Simulation summary

Formula, Symmetry, Case, Functional, Substitution energy [eV]
CsMnF4, "P4/n, #85", "substitutional zinc impurity at the manganese site, 1 out of 4", DFT-HSE06, 2.52
YSc2AlO6, "R3, #146", "substitutional indium impurity at the aluminum site, 1 out of 4", DFT-PBEsol, 3.46